Computed values

| crystal | system | theory | remark | harmonic frequency [cm⁻¹] | ν̃_harm with H replaced by ²H [cm⁻¹] |
|---|---|---|---|---|---|
| α-cristobalite SiO2(101) surface with 4.9 single silanol groups per nm² | band of the bend of OH bonded to Hf and Zr (the highest in wavenumber of 3 such; one mode per cell) at the reacting site after the step Zr-O-H* + HfCl4 → Zr-O-HfCl3* + HCl (earlier: ZrCl4 binds at O-H and loses Cl as HCl, then H2O replaces the grafted group's Cl with OH, releasing HCl (three times)), slab model with a cell area of 1.6 nm² | r2SCAN+rVV10 | such values missed their lab check in r2SCAN+rVV10; the product may have lower forms | 780 | 582 |